Calculated properties

NbAsS5 [C2] by r²SCAN+rVV10 → net magnetic moment μ 0.00 μB/atom
AlRuO₄ [I4₁md] by r²SCAN → net magnetic moment μ 0.00 μB/atom
BaMo2O6 [P4/mmm] by r²SCAN → net magnetic moment μ 0.00 μB/atom
Ca₂Au₂O₃ [C2/m] by r²SCAN → net magnetic moment μ 0.00 μB/atom
lammerite (copper(II) arsenate) [P2₁/c] by r²SCAN+U → net magnetic moment μ 0.00 μB/atom
Mn₂CoPd [Fm3̄m] by r²SCAN → net magnetic moment μ 2.32 μB/atom
InTaF3 [P-1] by r²SCAN → net magnetic moment μ 0.00 μB/atom
CuGaP [Imm2] by r²SCAN+rVV10 → net magnetic moment μ 0.00 μB/atom
GaTa₃N₆ [Ia3̄] by r²SCAN → net magnetic moment μ 0.00 μB/atom
ScFe2GeC [Cmcm] by r²SCAN → net magnetic moment μ 0.00 μB/atom
Mn₂O(PO₄) [C2/c] by r²SCAN+U → net magnetic moment μ 0.00 μB/atom
Ti₂SnO₆ [P4₂/mnm] by r²SCAN+rVV10 → net magnetic moment μ 0.00 μB/atom
Ni₂HfO₄ [P2₁/c] by r²SCAN+U → net magnetic moment μ 0.00 μB/atom
DyZr3N2 [P-1] by r²SCAN (remark: 4f moments left out) → net magnetic moment μ 0.00 μB/atom
Nd₂AlMoO₆ [P2₁/c] by r²SCAN (remark: 4f moments left out) → net magnetic moment μ 0.00 μB/atom
Sr₃CoNbN₄ [C2/c] by r²SCAN (remark: the magnetic order is undecided) → net magnetic moment μ 0.22 μB/atom
Al₃Si₄Sb₃ [C2] by r²SCAN+rVV10 → net magnetic moment μ 0.00 μB/atom
SrCuZnF7 [P42/mmc] by r²SCAN → net magnetic moment μ 0.00 μB/atom
K₂ZnO(O₂) [Cmc2₁] by r²SCAN → net magnetic moment μ 0.00 μB/atom
In₂RuMoSe₆ [P1] by r²SCAN+rVV10 → net magnetic moment μ 0.00 μB/atom
Zr2AuIn2 [I41/amd] by r²SCAN → net magnetic moment μ 0.00 μB/atom
RbNaCoMnSe₃ [C2/m] by r²SCAN → net magnetic moment μ 0.00 μB/atom
La₃BiO₆ [Cmc2₁] by r²SCAN → net magnetic moment μ 0.00 μB/atom
Mg₁₀Sn₃B₇ [P3̄] by r²SCAN → net magnetic moment μ 0.00 μB/atom